Computed values

[PBEsol] (101) face of α-cristobalite SiO2 bearing 2.4 –OSi(CH3)3 and 2.4 –OH groups per square nanometer, band of the rock of CH3 bonded to Si (mixed with the Si-C stretch of CH3 bonded to Si; the 3rd highest in wavenumber of 3 such; one mode per cell) at the reacting site before the step O-H* + HfCl4 → O-HfCl3* + HCl, slab model with a cell area of 1.6 nm² (remark: such values missed their lab check in r2SCAN+rVV10; one of several forms of this termination): harmonic frequency = 672 cm-1
[RPBE at r2SCAN's lattice] ferroelectric orthorhombic HfO2, nearest-neighbor C_O–N_O pair, charge 0, at a 4-fold site of O, C1 symmetry, local vibrational mode: the only one, mainly a stretch of N-C (remark: its lab check passed, but had no case like this): harmonic vibrational frequency = 986 cm-1
[rev-vdW-DF2] hydroxylated α-Al2O3(0001) (15.3 bridging OH/nm²), band of the antisymmetric C-H stretch of CH3 bonded to Al (10 modes per cell) at the reacting site after the step O-SiMe3* + Al2Me6 → O-Al2Me5* + SiMe4 (earlier: SiMe3(NMe2) binds at O-H and loses NMe2 as HNMe2), slab model with a cell area of 1.4 nm² (remark: such values missed their lab check in r2SCAN+rVV10; the product may have lower forms): intensity-weighted band centre (harmonic) = 2978 cm-1
[r2SCAN+rVV10] clean Ru(0001) surface, band of the skeletal bend at Si bonded to three F and two Ru (mixed with the symmetric Ru-Si stretch of Si bonded to three F and two Ru; the higher in wavenumber of 2 such; one mode per cell) at the reacting site before the step F* + SiF3* → SiF4 (earlier: SiF4 dissociates at its bond to F), slab model with a cell area of 1.0 nm² (remark: such values missed their lab check in r2SCAN+rVV10): harmonic frequency = 444 cm-1